DFT results

1. Ni₃Zn₃GaSb (Amm2): PW91 calculated band gap 0.0 eV
2. La₂ScAlO₆ (P4/mmm): revTPSS calculated smallest direct gap 2.873 eV
3. Mg₇Hf (Fm3̄m): DFT-PBE lowest optical phonon at the zone centre (negative if imaginary) 81.92 cm⁻¹
4. LiMgPt₄ (P6̄): SevenNet-0 (machine-learned potential) volume 15 Å³ per atom
5. HfNbC₂ (Fd3̄m): MACE-MPA-0 (machine-learned potential) shear modulus (Hill average) 193.3 GPa, Young's modulus (Hill average) 478.9 GPa, highest zone-centre vibration of the computed cell 675.5 cm⁻¹, energy relative to the P4/mmm order -10.61 meV/atom, Poisson's ratio (Hill average) 0.238, longitudinal speed of sound in a polycrystal 7.393 km/s
6. SiPCl (Ima2): PET-MAD-S 1.6+D3(BJ) (machine-learned potential) (remark: doubtful: it relaxed to a cell whose proportions differ from the given one's by over 8%) volume 26 Å³ per atom
7. PtZn (P6₃/mmc): DFT-PBE (remark: doubtful) density of states within about 0.2 eV of the Fermi level 0.260 states/eV per atom
8. La2NiAlO6 (P4/mmm): DFT-PBE net magnetic moment 0.0 μB per atom